We ran MACE-MPA-0 (machine-learned potential) on SrPtAl2 (space group R-3m) and found that its Hill shear modulus is 35.02 GPa, its isotropic Young's modulus in the Voigt–Reuss–Hill (VRH) scheme is 90.29 GPa, its c11 is 174.6 GPa, its c12 is 64.77 GPa, its c13 is 24.97 GPa and its c33 is 101.3 GPa.